First-principles data

With transition-state theory on r2SCAN+rVV10, we obtain for the reaction Ru(dmbd)(CO)3 → Ru(dmbd)(CO)2* + CO* (Ru(dmbd)(CO)3 = tricarbonyl(2,3-dimethylbutadiene)ruthenium) at a full inhibitor layer of butanal (bound by butanal → C4H7O* + ½ H2; 3.8 per nm²) on pristine Ru(0001) (lateral cell area 1.57 nm², under 10 Pa of gas) (remark: not checked against measurements; an unconfirmed saddle; the inhibitors move aside, over an unknown barrier; the top may be a constrained point on the way into the layer; with estimated vibrations) an Arrhenius activation energy at 250 °C, relative to the adsorbed state of 1.23 eV, a lg(A/s⁻¹) for the forward reaction of the adsorbed reactant, T = 250 °C of 11.7, a log10 of the rate constant from the adsorbed state in s⁻¹ at 250 °C of -0.1, a log10(k_rev/s⁻¹) at 250 °C of -1.8 and a log10(forward TOF / s⁻¹) at 250 °C, without the back reaction of -9.6.

Calculations on the reaction O-[C3H9Si]* + AlCl3 → O-AlCl2* + [C3H9Si]Cl at a full inhibitor layer of (dimethylamino)trimethylsilane (bound by SiMe3(NMe2) + H* → SiC3H9* + C2H7N; 0.7 per nm²) on amorphous SiO₂ with a methylated surface, used as a model of SiOCH, having 2.8 Si-CH₃ and 1.4 OH per square nanometer (lateral cell area 1.45 nm², under 10 Pa of gas) with transition-state theory on optB88-vdW//r2SCAN+rVV10 (remark: not checked against measurements; one patch of a glass that a learned potential made; the slab may have a lower form; with estimated vibrations) yield an Arrhenius activation energy at 250 °C, relative to the adsorbed state of 1.28 eV, a log10 of the rate constant from the adsorbed state in s⁻¹ at 250 °C of 0.7, a log10(k_rev/s⁻¹) at 250 °C of 1.4, an Arrhenius activation energy for desorption of the gaseous product at 250 °C of 1.16 eV, a log10 k_des (k_des in s⁻¹) for the gaseous product at 250 °C of 8.1 and a log10 of the probability of reaction per gas-surface collision at 250 °C of -6.2.

Calculations on the reaction [C2H3O2]* + Ru(tmm)(CO)3 → [C2H3O2]Ru(tmm)(CO)2* + CO (Ru(tmm)(CO)3 = tricarbonyl(trimethylenemethane)ruthenium) at a full inhibitor layer of acetic acid (bound by AcOH + NH2* → C2H3O2* + NH3; 4.3 per nm²) on amorphous Si₃N₄ surface with 4.3 NH₂ nm⁻² and 4.3 NH nm⁻² (lateral cell area 1.16 nm², under 10 Pa of gas) with transition-state theory on rev-vdW-DF2//r2SCAN+rVV10 (remark: not checked against measurements; an unconfirmed saddle; its edge-sharing tetrahedra may be unusually reactive; one patch of a glass that a learned potential made; the slab has a lower form; with estimated vibrations) yield an Arrhenius activation energy at 250 °C, relative to the adsorbed state of 1.90 eV, a log10 of the rate constant from the adsorbed state in s⁻¹ at 250 °C of -4.8, a log10(k_rev/s⁻¹) at 250 °C of 8.2 and a log10 of the probability of reaction per gas-surface collision at 250 °C of -18.1.

With transition-state theory on optB88-vdW//r2SCAN+rVV10, we obtain for the reaction [C2H3O2]* + Hf(MeCp)2Me(OMe) → Me* + [C2H3O2]Hf(MeCp)2(OMe)* (Hf(MeCp)2Me(OMe) = methoxo(methyl)bis(methylcyclopentadienyl)hafnium) at a full inhibitor layer of acetic acid (bound by AcOH → C2H3O2* + ½ H2; 6.7 per nm²), less one molecule per cell, on pristine Cu(111) (lateral cell area 1.48 nm², under 10 Pa of gas) (remark: not checked against measurements; an unconfirmed saddle; with estimated vibrations) an Arrhenius activation energy at 250 °C, relative to the adsorbed state of 1.26 eV, a log10 of the rate constant from the adsorbed state in s⁻¹ at 250 °C of -0.5, a log10(k_rev/s⁻¹) at 250 °C of -3.3 and a log10 of the probability of reaction per gas-surface collision at 250 °C of -11.8.